First-principles data

GaAlIr₂Te₈ (#8)
functional: r2SCAN+D4
atomic volume: 29.0 Å³/atom

Li₄Cd₂SnGeO₈ (#6)
functional: DFT (r2SCAN)
atomic volume: 12.2 Å³/atom